1. Y2ZnMnO6 (P2_1/c), at 600 K: r²SCAN+U percentage ratio of third-order to harmonic forces under classical thermal sampling 20, four-phonon scattering as a percentage of all scattering of heat-carrying phonons 12, tunnelling contribution as a percentage of thermal conductivity 26
2. CsMnP (P4/nmm), at 300 K: r²SCAN+rVV10 lattice contribution to the thermal conductivity 3.8 W m⁻¹ K⁻¹, κ_L (isotopically pure) 3.8 W m⁻¹ K⁻¹, κ_L at 100 nm grain size 2.6 W m⁻¹ K⁻¹, lattice thermal diffusivity α_L 2.5 mm²/s, isochoric volumetric heat capacity 1.48 MJ/(m³ K), heat-capacity-weighted phonon–phonon linewidth in per cent of frequency 1.1